When CuCs4Cl5 (Amm2, No. 38) is calculated with r²SCAN+rVV10, the calculated E_g is 3.15 eV. When Pd2SrB2C (I4/mmm, No. 139) is calculated with DFT-r2SCAN, the magnetic moment is 0.00 μB per atom.